DFT-PBEsol predicts that cubic GaIrRuV (F-43m) (remark: without LO-TO splitting) has a highest zone-center phonon frequency of 225 cm⁻¹.

DFT-PBEsol predicts that rhombohedral Al3Cu3Ag (R3m) (remark: without LO-TO splitting) has a highest zone-center phonon frequency of 312 cm⁻¹.

MACE-MPA-0 (machine-learned potential) gives tetragonal ZnNiYSi2 (I-4m2) (remark: without LO-TO splitting) a highest zone-center phonon frequency of 435 cm⁻¹.

DFT-PBEsol predicts that LaCuIn (P-62m) (remark: without LO-TO splitting) has a highest zone-center phonon frequency of 169 cm⁻¹.

DFT-PBEsol gives tetragonal Al2Ti2Hf (P4/mbm) (remark: without LO-TO splitting) a highest zone-center phonon frequency of 441 cm⁻¹.

DFT-PBEsol predicts that trigonal Na2RbCs3As2 (P3m1) (remark: without LO-TO splitting) has a highest zone-center phonon frequency of 147 cm⁻¹.

DFT-PBEsol gives ScPt2Si2 (P4/nmm) (remark: without LO-TO splitting) a highest zone-center phonon frequency of 460 cm⁻¹.

PET-OMAD-S (machine-learned potential) predicts that monoclinic ZnPtZr4 (C2/m) (remark: without LO-TO splitting) has a highest zone-center phonon frequency of 221 cm⁻¹.

PET-MAD-S 1.6 (machine-learned potential) predicts that orthorhombic Bi7La3 (Cmmm) (remark: without LO-TO splitting) has a highest zone-center phonon frequency of 105 cm⁻¹.

DFT-PBEsol predicts that rhombohedral Bi8AuNi3 (R-3) (remark: without LO-TO splitting) has a highest zone-center phonon frequency of 201 cm⁻¹.

PET-OMat-S+D3(BJ) (machine-learned potential) gives trigonal GaBP2 (P3m1) (remark: without LO-TO splitting) a highest zone-center phonon frequency of 734 cm⁻¹.

PET-OMat-S (machine-learned potential) gives orthorhombic Rh5RuY6 (Cmmm) (remark: without LO-TO splitting) a highest zone-center phonon frequency of 217 cm⁻¹.

PET-OMat-S+D3(BJ) (machine-learned potential) gives monoclinic ordered In2S1.5Se1.5 (Pm) (remark: without LO-TO splitting) a highest zone-center phonon frequency of 338 cm⁻¹.

EAM (force field) predicts that monoclinic Pd5Pt2 (C2/m) (remark: without LO-TO splitting) has a highest zone-center phonon frequency of 203 cm⁻¹.

DFT-PBEsol gives orthorhombic In5Rh2Ba (Immm) (remark: without LO-TO splitting) a highest zone-center phonon frequency of 241 cm⁻¹.

PET-MAD-S 1.6 (machine-learned potential) gives cubic SnOsNbLi (F-43m) (remark: without LO-TO splitting) a highest zone-center phonon frequency of 372 cm⁻¹.